First-principles data

1. GeSe2 in the amorphous state, one CH4 molecule, at one cell's bottleneck, in a ring of 10 Ge and 10 Se atoms, centred 2.56 Å from the nearest atom of the undisturbed glass, closest contact H to Se 2.61 Å, at the transition state: r2SCAN+rVV10 (remark: a learned potential made the glass) Bader charge of the molecule -0.04 e, longest bond length in the molecule 1.092 Å, largest displacement of an atom of the glass 1.05 Å, strain energy of the glass 0.47 eV
2. TiSi2O6 in the amorphous state, one NO molecule, at rest in the lowest-energy site of one cell, centered 2.93 Å from the nearest atom of the pristine glass, shortest contact N–Ti 2.46 Å: r2SCAN+rVV10 (remark: a learned potential made the glass; the search can miss sites where the gas takes an electron or reacts) Bader charge of the molecule 0.01 e, share of the free molecule's spin that stays on it 0.94, bond length in the molecule 1.160 Å, largest displacement of an atom of the glass 0.07 Å, strain energy of the glass 0.03 eV
3. borosilicate glass with four B to 15 Si (modelled as Si30B8O72), one CO2 molecule, at one cell's bottleneck, in a ring of 7 Si, 3 B and 10 O atoms, centred 2.44 Å from the nearest atom of the undisturbed glass, closest contact C to O 2.69 Å, at the transition state: r2SCAN+rVV10 (remark: the glass is a bond-switching model) Bader charge of the molecule -0.02 e, longest bond length in the molecule 1.169 Å, largest displacement of an atom of the glass 0.53 Å, strain energy of the glass 0.19 eV